Computed values

Calculations on Zr3CdN [Pm-3m] with isotropic Eliashberg theory in PBEsol yield a superconducting Tc within the isotropic approximation to Eliashberg theory of 0.3 K.